Formula & System & Theory & Remark & S (q = -1, from the q = -2 geometry) & Effective harmonic phonon energy of the q = -1 potential energy curve in the -1/-2 configuration coordinate diagram [meV] & S (q = -2, from the q = -1 geometry) & Effective harmonic phonon energy of the q = -2 potential energy curve in the -1/-2 configuration coordinate diagram [meV] & Photoluminescence linewidth at 0 K for recombination of a valence-band hole with the defect in charge state -2 [eV] \\
\hline
low quartz (silica) & Os-on-Si substitution (OsSi), total magnetization (μB): 3 for q = -1, 2 for q = -2, metastable minimum for q = -1 & DD-r2SCAN & one vibration describes it poorly; such values missed their lab check & 110 & 30 & 23 & 29 & 0.53 \\